Calculations on an O atom (neighbours Ga at 1.82 Å (which has 4 O), Zn at 1.99 Å (4 O), In at 2.10 Å (5 O); 2.57 Å from the defect) at an O vacancy (charge +2; the missing O was bonded to 2 In and 1 Ga; nearest metals In at 1.4 Å, In at 2.5 Å, Zn at 2.9 Å, Ga at 3.0 Å and Zn at 3.3 Å) in amorphous In-Ga-Zn oxide (In:Ga:Zn = 5:1:3) (1 eV broadening, energy scale calibrated to ZnO's measured peak) with r2SCAN with a full core hole (remark: such values missed their lab check; a learned potential made the glass; includes a lasting rearrangement of the glass) yield an O K-edge absorption onset at a cross section of 0.25 Mb of 531.65 eV, an E$_{centroid}$ (O K-edge XAS, 528–548 eV) of 538.55 eV, an O K-edge NEXAFS peak position (1st of 4) of 534.3 eV, an O K-edge absorption peak energy (2nd of 4 peaks) of 537.5 eV, an O K-edge absorption peak energy (3rd of 4 peaks) of 541.2 eV and a X-ray absorption peak energy E$_p$ (O K edge, 4th of 4 peaks) of 546.9 eV. With LAK with a full core hole on r2SCAN geometries, we obtain for an O atom (neighbours Ga at 1.82 Å (which has 4 O), Ga at 1.84 Å (4 O), Ga at 1.99 Å (5 O)) in amorphous gallium zinc oxide with an atomic Ga:Zn ratio of 2:1 (defect-free, quenched sample 3, 1 eV broadening, energy scale calibrated to ZnO's measured peak) (remark: such values missed their lab check; a learned potential made the glass) an O K-edge absorption onset at a cross section of 0.25 Mb of 532.88 eV, an E$_{centroid}$ (O K-edge XAS, 528–548 eV) of 538.96 eV, an O K-edge NEXAFS peak position (1st of 3) of 534.4 eV, an O K-edge absorption peak energy (2nd of 3 peaks) of 536.4 eV and an O K-edge absorption peak energy (3rd of 3 peaks) of 540.4 eV. With r2SCAN with half a core hole, we obtain for an O atom (neighbours Zn at 1.94 Å (which has 4 O), Zn at 1.96 Å (4 O), Zn at 2.01 Å (4 O), Zn at 2.01 Å (3 O); 2.4 Å from the defect) at an O vacancy (charge 0; the missing O was bonded to 2 In and 1 Zn; nearest metals Zn at 1.2 Å, In at 1.9 Å, In at 2.1 Å, Zn at 3.2 Å and Zn at 3.4 Å) in amorphous indium zinc oxide with an atomic In:Zn ratio of 1:3 (1 eV broadening, energy scale calibrated to ZnO's measured peak) (remark: such values missed their lab check; a learned potential made the glass) an O K-edge absorption onset at a cross section of 0.25 Mb of 532.18 eV, an E$_{centroid}$ (O K-edge XAS, 528–548 eV) of 538.96 eV, an O K-edge NEXAFS peak position (1st of 4) of 534.8 eV, an O K-edge absorption peak energy (2nd of 4 peaks) of 537.4 eV, an O K-edge absorption peak energy (3rd of 4 peaks) of 543.2 eV and a X-ray absorption peak energy E$_p$ (O K edge, 4th of 4 peaks) of 546.1 eV. Calculations on an O atom (neighbours Zn at 2.00 Å (which has 4 O), Zn at 2.01 Å (4 O), Zn at 2.03 Å (4 O), Zn at 2.07 Å (4 O)) in amorphous gallium zinc oxide with an atomic Ga:Zn ratio of 1:5 (defect-free, quenched sample 1, 1 eV broadening, energy scale calibrated to ZnO's measured peak) with r2SCAN with a full core hole (remark: such values missed their lab check; a learned potential made the glass) yield an O K-edge absorption onset at a cross section of 0.25 Mb of 531.63 eV, an E$_{centroid}$ (O K-edge XAS, 528–548 eV) of 538.48 eV, an O K-edge NEXAFS peak position (1st of 2) of 534.2 eV and an O K-edge absorption peak energy (2nd of 2 peaks) of 537.4 eV. Calculations on an O atom (neighbours In at 2.14 Å (which has 5 O), In at 2.24 Å (6 O), In at 2.26 Å (5 O), In at 2.30 Å (6 O)) in amorphous In-Ga-Zn-O (In:Ga:Zn = 2:1:3) (defect-free, quenched sample 4, 1 eV broadening, energy scale calibrated to ZnO's measured peak) with LAK with a full core hole on r2SCAN geometries (remark: such values missed their lab check; a learned potential made the glass) yield an O K-edge absorption onset at a cross section of 0.25 Mb of 531.42 eV, an E$_{centroid}$ (O K-edge XAS, 528–548 eV) of 538.16 eV, an O K-edge NEXAFS peak position (1st of 3) of 532.9 eV, an O K-edge absorption peak energy (2nd of 3 peaks) of 537.7 eV and an O K-edge absorption peak energy (3rd of 3 peaks) of 546.8 eV. Calculations on an O atom (neighbours Zn at 1.98 Å (which has 4 O), Zn at 1.98 Å (5 O), Zn at 2.10 Å (4 O), In at 2.22 Å (5 O)) in amorphous indium zinc oxide with an atomic In:Zn ratio of 1:5 (defect-free, quenched sample 1, 1 eV broadening, energy scale calibrated to ZnO's measured peak) with LAK with a full core hole on r2SCAN geometries (remark: such values missed their lab check; a learned potential made the glass) yield an O K-edge absorption onset at a cross section of 0.25 Mb of 531.77 eV, an E$_{centroid}$ (O K-edge XAS, 528–548 eV) of 538.42 eV, an O K-edge NEXAFS peak position (1st of 3) of 534.2 eV, an O K-edge absorption peak energy (2nd of 3 peaks) of 540.4 eV and an O K-edge absorption peak energy (3rd of 3 peaks) of 543.1 eV. Calculations on an O atom (neighbours Ga at 1.83 Å (which has 4 O), Zn at 1.93 Å (4 O), Zn at 1.94 Å (4 O)) in amorphous In-Ga-Zn-O (In:Ga:Zn = 1:1:4) (defect-free, quenched sample 5, 1 eV broadening, energy scale calibrated to ZnO's measured peak) with r2SCAN with a full core hole (remark: such values missed their lab check; a learned potential made the glass) yield an O K-edge absorption onset at a cross section of 0.25 Mb of 532.13 eV, an E$_{centroid}$ (O K-edge XAS, 528–548 eV) of 538.75 eV, an O K-edge NEXAFS peak position (1st of 3) of 535.0 eV, an O K-edge absorption peak energy (2nd of 3 peaks) of 540.7 eV and an O K-edge absorption peak energy (3rd of 3 peaks) of 547.3 eV. Calculations on an O atom (neighbours Ga at 1.89 Å (which has 4 O), Zn at 2.05 Å (5 O), Ga at 2.08 Å (5 O), In at 2.14 Å (5 O)) in amorphous In-Ga-Zn-O (In:Ga:Zn = 3:2:1) (defect-free, quenched sample 5, 1 eV broadening, energy scale calibrated to ZnO's measured peak) with r2SCAN with a full core hole (remark: such values missed their lab check; a learned potential made the glass) yield an O K-edge absorption onset at a cross section of 0.25 Mb of 532.71 eV, an E$_{centroid}$ (O K-edge XAS, 528–548 eV) of 538.50 eV, an O K-edge NEXAFS peak position (1st of 2) of 534.7 eV and an O K-edge absorption peak energy (2nd of 2 peaks) of 537.7 eV. With r2SCAN with half a core hole, we obtain for an O atom (neighbours Ga at 1.85 Å (which has 4 O), Ga at 1.87 Å (5 O), Ga at 1.93 Å (5 O)) in amorphous In-Ga oxide (In:Ga = 1:5) (defect-free, quenched sample 3, 1 eV broadening, energy scale calibrated to ZnO's measured peak) (remark: such values missed their lab check; a learned potential made the glass) an O K-edge absorption onset at a cross section of 0.25 Mb of 533.08 eV, an E$_{centroid}$ (O K-edge XAS, 528–548 eV) of 539.45 eV, an O K-edge NEXAFS peak position (1st of 2) of 535.2 eV and an O K-edge absorption peak energy (2nd of 2 peaks) of 539.1 eV. Calculations on an O atom (neighbours Zn at 1.86 Å (which has 4 O), Zn at 1.89 Å (4 O), In at 2.10 Å (6 O)) in amorphous In-Ga-Zn-O (In:Ga:Zn = 2:1:2) (defect-free, quenched sample 6, 1 eV broadening, energy scale calibrated to ZnO's measured peak) with r2SCAN with a full core hole (remark: such values missed their lab check; a learned potential made the glass) yield an O K-edge absorption onset at a cross section of 0.25 Mb of 531.37 eV, an E$_{centroid}$ (O K-edge XAS, 528–548 eV) of 538.70 eV, an O K-edge NEXAFS peak position (1st of 4) of 533.8 eV, an O K-edge absorption peak energy (2nd of 4 peaks) of 538.2 eV, an O K-edge absorption peak energy (3rd of 4 peaks) of 540.5 eV and a X-ray absorption peak energy E$_p$ (O K edge, 4th of 4 peaks) of 547.0 eV. Calculations on an O atom (neighbours Ga at 2.02 Å (which has 5 O), In at 2.08 Å (6 O), In at 2.14 Å (6 O), In at 2.64 Å (6 O)) in amorphous indium gallium oxide with an atomic In:Ga ratio of 3:1 (defect-free, quenched sample 5, 1 eV broadening, energy scale calibrated to ZnO's measured peak) with r2SCAN with a full core hole (remark: such values missed their lab check; a learned potential made the glass) yield an O K-edge absorption onset at a cross section of 0.25 Mb of 531.40 eV, an E$_{centroid}$ (O K-edge XAS, 528–548 eV) of 538.61 eV, an O K-edge NEXAFS peak position (1st of 2) of 532.7 eV and an O K-edge absorption peak energy (2nd of 2 peaks) of 540.1 eV. Calculations on an O atom (neighbours Ga at 1.84 Å (which has 4 O), Ga at 1.91 Å (5 O), Ga at 1.98 Å (5 O)) in amorphous gallium zinc oxide with an atomic Ga:Zn ratio of 5:1 (defect-free, quenched sample 5, 1 eV broadening, energy scale calibrated to ZnO's measured peak) with r2SCAN with half a core hole (remark: such values missed their lab check; a learned potential made the glass) yield an O K-edge absorption onset at a cross section of 0.25 Mb of 532.93 eV, an E$_{centroid}$ (O K-edge XAS, 528–548 eV) of 539.32 eV, an O K-edge NEXAFS peak position (1st of 2) of 534.9 eV and an O K-edge absorption peak energy (2nd of 2 peaks) of 544.8 eV. With LAK with a full core hole on r2SCAN geometries, we obtain for an O atom (neighbours In at 2.01 Å (which has 4 O), In at 2.11 Å (6 O), In at 2.13 Å (6 O)) in amorphous In-Ga-Zn-O (In:Ga:Zn = 2:1:1) (defect-free, quenched sample 7, 1 eV broadening, energy scale calibrated to ZnO's measured peak) (remark: such values missed their lab check; a learned potential made the glass) an O K-edge absorption onset at a cross section of 0.25 Mb of 531.05 eV, an E$_{centroid}$ (O K-edge XAS, 528–548 eV) of 538.56 eV, an O K-edge NEXAFS peak position (1st of 4) of 532.7 eV, an O K-edge absorption peak energy (2nd of 4 peaks) of 535.9 eV, an O K-edge absorption peak energy (3rd of 4 peaks) of 537.7 eV and a X-ray absorption peak energy E$_p$ (O K edge, 4th of 4 peaks) of 545.2 eV. With LAK with a full core hole on r2SCAN geometries, we obtain for an O atom (of a hydroxyl; neighbours In at 2.15 Å (which has 6 O), In at 2.25 Å (6 O), In at 2.27 Å (6 O); H at 0.992 Å; 0.99 Å from the defect) at interstitial H (charge +1; as a hydroxyl; nearest metals In at 2.6 Å, In at 2.6 Å, In at 2.6 Å, In at 2.7 Å and In at 2.8 Å) in In$_2$O$_3$ with an amorphous structure (1 eV broadening, energy scale calibrated to ZnO's measured peak) (remark: such values missed their lab check; a learned potential made the glass) an O K-edge absorption onset at a cross section of 0.25 Mb of 533.68 eV, an E$_{centroid}$ (O K-edge XAS, 528–548 eV) of 539.40 eV, an O K-edge NEXAFS peak position (1st of 2) of 535.0 eV and an O K-edge absorption peak energy (2nd of 2 peaks) of 538.9 eV. Calculations on the mean spectrum of 56 random O atoms in amorphous In-Zn oxide (In:Zn = 1:2) (defect-free, 1 eV broadening, energy scale calibrated to ZnO's measured peak) with r2SCAN with a full core hole (remark: such values missed their lab check; a learned potential made the glass) yield an O K-edge absorption onset at a cross section of 0.25 Mb of 531.68 eV, an E$_{centroid}$ (O K-edge XAS, 528–548 eV) of 538.40 eV, an O K-edge NEXAFS peak position (1st of 2) of 533.9 eV and an O K-edge absorption peak energy (2nd of 2 peaks) of 537.4 eV. With r2SCAN with half a core hole, we obtain for an O atom (of a hydroxyl; neighbours Ga at 1.91 Å (which has 4 O), Ga at 1.95 Å (5 O); H at 1.016 Å; 1.02 Å from the defect) at interstitial H (charge +1; as a hydroxyl; nearest metals Ga at 2.3 Å, Ga at 2.5 Å, In at 2.7 Å, In at 3.1 Å and In at 3.3 Å) in amorphous indium gallium oxide with an atomic In:Ga ratio of 2:1 (1 eV broadening, energy scale calibrated to ZnO's measured peak) (remark: such values missed their lab check; a learned potential made the glass; includes a lasting rearrangement of the glass) an O K-edge absorption onset at a cross section of 0.25 Mb of 533.78 eV, an E$_{centroid}$ (O K-edge XAS, 528–548 eV) of 540.75 eV, an O K-edge NEXAFS peak position (1st of 2) of 536.0 eV and an O K-edge absorption peak energy (2nd of 2 peaks) of 541.1 eV. Calculations on an O atom (neighbours Ga at 1.89 Å (which has 4 O), Zn at 1.99 Å (4 O), Zn at 2.00 Å (4 O), Zn at 2.11 Å (4 O)) in amorphous Ga-Zn oxide (Ga:Zn = 1:2) (defect-free, quenched sample 6, 1 eV broadening, energy scale calibrated to ZnO's measured peak) with r2SCAN with a full core hole (remark: such values missed their lab check; a learned potential made the glass) yield an O K-edge absorption onset at a cross section of 0.25 Mb of 532.57 eV, an E$_{centroid}$ (O K-edge XAS, 528–548 eV) of 538.58 eV, an O K-edge NEXAFS peak position (1st of 3) of 534.2 eV, an O K-edge absorption peak energy (2nd of 3 peaks) of 536.2 eV and an O K-edge absorption peak energy (3rd of 3 peaks) of 546.1 eV. Calculations on an O atom (neighbours Ga at 1.86 Å (which has 4 O), In at 2.13 Å (4 O), In at 2.19 Å (5 O); 1.49 Å from the defect) at an O vacancy (charge +2; the missing O was bonded to 2 In and 1 Ga; nearest metals Ga at 1.8 Å, In at 2.4 Å, In at 2.6 Å, Zn at 3.2 Å and In at 3.5 Å) in amorphous In-Ga-Zn-O (In:Ga:Zn = 5:1:6) (1 eV broadening, energy scale calibrated to ZnO's measured peak) with r2SCAN with a full core hole (remark: such values missed their lab check; a learned potential made the glass) yield an O K-edge absorption onset at a cross section of 0.25 Mb of 531.58 eV, an E$_{centroid}$ (O K-edge XAS, 528–548 eV) of 538.29 eV, an O K-edge NEXAFS peak position (1st of 3) of 533.4 eV, an O K-edge absorption peak energy (2nd of 3 peaks) of 536.3 eV and an O K-edge absorption peak energy (3rd of 3 peaks) of 545.8 eV. With LAK with a full core hole on r2SCAN geometries, we obtain for an O atom (neighbours Ga at 1.87 Å (which has 4 O), In at 2.18 Å (5 O), In at 2.26 Å (3 O), In at 2.34 Å (6 O); 2.45 Å from the defect) at an O vacancy (charge 0; the missing O was bonded to 2 In and 1 Ga; nearest metals In at 1.4 Å, Ga at 1.8 Å, In at 2.9 Å, In at 3.3 Å and Zn at 3.5 Å) in amorphous In-Ga-Zn-O (In:Ga:Zn = 3:1:1) (1 eV broadening, energy scale calibrated to ZnO's measured peak) (remark: such values missed their lab check; a learned potential made the glass; includes a lasting rearrangement of the glass) an O K-edge absorption onset at a cross section of 0.25 Mb of 531.50 eV, an E$_{centroid}$ (O K-edge XAS, 528–548 eV) of 538.60 eV, an O K-edge NEXAFS peak position (1st of 5) of 533.6 eV, an O K-edge absorption peak energy (2nd of 5 peaks) of 536.9 eV, an O K-edge absorption peak energy (3rd of 5 peaks) of 539.0 eV and a X-ray absorption peak energy E$_p$ (O K edge, 4th of 5 peaks) of 542.7 eV. With r2SCAN with a full core hole, we obtain for an O atom (neighbours Ga at 1.91 Å (which has 5 O), In at 2.03 Å (5 O), In at 2.15 Å (7 O), In at 2.51 Å (6 O)) in low-density a-InGaZnO$_4$ (ρ = 5.24 g/cm³) (defect-free, quenched sample 2, 1 eV broadening, energy scale calibrated to ZnO's measured peak) (remark: such values missed their lab check; a learned potential made the glass) an O K-edge absorption onset at a cross section of 0.25 Mb of 531.37 eV, an E$_{centroid}$ (O K-edge XAS, 528–548 eV) of 538.64 eV, an O K-edge NEXAFS peak position (1st of 4) of 534.3 eV, an O K-edge absorption peak energy (2nd of 4 peaks) of 536.4 eV, an O K-edge absorption peak energy (3rd of 4 peaks) of 540.6 eV and a X-ray absorption peak energy E$_p$ (O K edge, 4th of 4 peaks) of 544.5 eV. Calculations on an O atom (neighbours Ga at 1.81 Å (which has 4 O), Ga at 1.92 Å (6 O), Ga at 1.94 Å (5 O)) in amorphous In-Ga-Zn-O (In:Ga:Zn = 1:4:1) (defect-free, quenched sample 4, 1 eV broadening, energy scale calibrated to ZnO's measured peak) with LAK with a full core hole on r2SCAN geometries (remark: such values missed their lab check; a learned potential made the glass) yield an O K-edge absorption onset at a cross section of 0.25 Mb of 532.84 eV, an E$_{centroid}$ (O K-edge XAS, 528–548 eV) of 538.97 eV, an O K-edge NEXAFS peak position (1st of 2) of 534.9 eV and an O K-edge absorption peak energy (2nd of 2 peaks) of 541.8 eV. With r2SCAN with a full core hole, we obtain for an O atom (neighbours Ga at 1.84 Å (which has 4 O), Ga at 1.88 Å (3 O), In at 2.17 Å (6 O); 2.49 Å from the defect) at an O vacancy (charge 0; the missing O was bonded to 1 In and 2 Ga; nearest metals Ga at 1.5 Å, In at 1.6 Å, Ga at 2.6 Å, Ga at 3.3 Å and In at 3.4 Å) in amorphous In-Ga oxide (In:Ga = 1:1) (1 eV broadening, energy scale calibrated to ZnO's measured peak) (remark: such values missed their lab check; a learned potential made the glass) an O K-edge absorption onset at a cross section of 0.25 Mb of 532.16 eV, an E$_{centroid}$ (O K-edge XAS, 528–548 eV) of 538.79 eV, an O K-edge NEXAFS peak position (1st of 2) of 534.2 eV and an O K-edge absorption peak energy (2nd of 2 peaks) of 539.2 eV. Calculations on an O atom (neighbours Ga at 1.86 Å (which has 4 O), Zn at 1.86 Å (4 O), In at 2.18 Å (6 O)) in amorphous In-Ga-Zn-O (In:Ga:Zn = 3:1:2) (defect-free, quenched sample 6, 1 eV broadening, energy scale calibrated to ZnO's measured peak) with r2SCAN with a full core hole (remark: such values missed their lab check; a learned potential made the glass) yield an O K-edge absorption onset at a cross section of 0.25 Mb of 532.07 eV, an E$_{centroid}$ (O K-edge XAS, 528–548 eV) of 538.55 eV, an O K-edge NEXAFS peak position (1st of 3) of 534.3 eV, an O K-edge absorption peak energy (2nd of 3 peaks) of 537.7 eV and an O K-edge absorption peak energy (3rd of 3 peaks) of 543.7 eV. With r2SCAN with half a core hole, we obtain for an O atom (neighbours Ga at 1.85 Å (which has 4 O), Ga at 1.96 Å (5 O), Zn at 2.03 Å (4 O)) in amorphous gallium zinc oxide with an atomic Ga:Zn ratio of 1:1 (defect-free, quenched sample 4, 1 eV broadening, energy scale calibrated to ZnO's measured peak) (remark: such values missed their lab check; a learned potential made the glass) an O K-edge absorption onset at a cross section of 0.25 Mb of 532.44 eV, an E$_{centroid}$ (O K-edge XAS, 528–548 eV) of 538.70 eV, an O K-edge NEXAFS peak position (1st of 2) of 537.4 eV and an O K-edge absorption peak energy (2nd of 2 peaks) of 545.9 eV.